At the r²SCAN level, the neutral nitrogen vacancy (site 2 of 8) in GeSi<sub>2</sub>N<sub>4</sub> (Pm) (28-atom simulation cell) shows a mean radial displacement of the defect's first coordination shell (positive outward) of -0.091 Å and a largest host-atom relaxation distance of 0.406 Å.
According to PBE, ScIn<sub>3</sub>O<sub>6</sub> (R3) has a calculated electronic band gap of 2.0 eV.